r²SCAN predicts that S-doped Σ9 (114)[1-10] symmetric tilt grain boundary of fcc Rh (lowest-energy interstitial site, one solute atom per 1.23 nm²) (remark: this method missed its lab check) has an impurity segregation energy with respect to the substitutional position in bulk Rh (negative = attractive) of -0.98 eV.